Rb2BiSbO4 in C2
functional: CHGNet 0.3.0+D3(BJ) (machine-learned potential)
volume: 20.5 Å3/atom

MoTa$_2$N$_3$ in R32, #155, uniaxial strain ε = +2% along [0001]
functional: vdW-DF3-opt1
volume: 10.6 Å3/atom